crystal	space group	theory	G<sub>H</sub> [GPa]	modulus of elasticity (Hill average) [GPa]	polycrystalline Poisson's ratio ν (Hill average)	longitudinal sound speed in the polycrystalline material [km s⁻¹]	polycrystalline shear wave velocity [km s⁻¹]	elastic Debye temperature θ<sub>D</sub> [K]
NbZr<sub>3</sub>Si<sub>2</sub>Ge<sub>2</sub>	Pm	PET-MAD-S 1.6 (machine-learned potential)	81.76	203.1	0.242	5.982	3.489	443.3